First-principles data

## RaBaFe2O5 (C2)
r2SCAN+rVV10 results
formation energy from the elements: -2.32 eV atom⁻¹

## V2Tl3Br9 (P63/mmc)
r2SCAN+U+rVV10 results
net magnetization: 0.00 Bohr magnetons per atom

## SOCl3 (P1)
r2SCAN+D4 results
average volume per atom: 25.9 Å³ per atom

## BeCaLi2N2 (P21)
r2SCAN results
calculated energy gap: 1.80 eV

## beryllium carbonate (C2221)
r2SCAN0 results
calculated Eg^dir: 8.81 eV
mass density: 2.44 g/cc

## delafossite silver indium oxide (R-3m)
r2SCAN results
mass density: 7.17 g/cc
signed distance to the hull of all other phases (positive above): -31 meV per atom
crystal binding energy relative to isolated atoms: 3.98 eV atom⁻¹

## cesium manganese iodide (P63/mmc)
PBE results
formation energy from the elements: -0.91 eV atom⁻¹

## H3PO2Cl (P1)
r2SCAN+D4 results
formation energy from the elements: -1.05 eV atom⁻¹

## Au3AgO4 (C2/m)
vdW-DF3-opt2 results
formation energy from the elements: -0.14 eV atom⁻¹

## Cu3NaO4 (Pm-3n)
PBE results
average volume per atom: 10.3 Å³ per atom

## Ga3Pt4 (P4/mmm)
r2SCAN results
average volume per atom: 15.6 Å³ per atom

## nickel trifluoride (Imma)
r2SCAN+U results
formation energy from the elements: -1.81 eV atom⁻¹